- bare TiN(100), reaction [C11H19O2]* + Ru(tmm)(CO)3 → [C11H19O2]Ru(tmm)(CO)2* + CO (Ru(tmm)(CO)3 = tricarbonyl(trimethylenemethane)ruthenium) at a full inhibitor layer of 2,2,6,6-tetramethyl-3,5-heptanedione (enol) (bound by Hthd → C11H19O2* + ½ H2; 1.7 per nm²), 1.78 nm² cell: r²SCAN+rVV10 (remark: not checked against measurements; from a constrained structure, not a true saddle) transition-state energy (relative to the separated reactants) 3.83 eV, activation barrier (from the adsorbed state) 4.34 eV